Calculated properties

| formula | theory | remark | formation energy w.r.t. CH4(g) + NH3(g) + H2(g) [eV] |
|---|---|---|---|
| CH3CNHCH/Ru(0001) adsorption system | RPBE//rev-vdW-DF2 | the same calculation in rev-vdW-DF2 missed its lab check | 4.02 |